Simulation summary

Task: estimate the r²SCAN result for nickeline (NiAs) (P63/mmc, #194).
Answer: near-Fermi-level density of states (DOS, window half-width ≈ 0.2 eV) 0.471 states/eV per atom, mean magnitude of the group velocity on the Fermi surface 6.351 10⁵ m/s, Drude ħω_p (rms average over x, y and z) 6.740 eV, free-carrier plasma energy in the ab plane 6.646 eV, c-axis unscreened plasma energy 6.922 eV and direction-averaged ρλ 8.371 10⁻¹⁶ Ω m²

Q: What does GGA-PBE give for Ti2NbCN2 (P3m1) (on the lattice of Hf2NbCN2)?
A: The near-Fermi-level density of states (DOS, window half-width ≈ 0.2 eV) is 0.458 states/eV per atom.